{"compound": "substitutional iron (Fe_In) near the interface in an amorphous HfO2-on-In2O3 stack, both layers amorphous", "system": "3.0 Å into the amorphous In2O3 from interface 1", "method": "HISS", "remark": "one site in one model; a metastable level in HSE06; the glass itself may hold the carrier; includes a wider rearrangement of the stack; involves a charge at which the stack's own anions bond to each other", "thermodynamic transition level ε(+2/+1) relative to the valence band maximum of amorphous In2O3 [eV]": 2.64}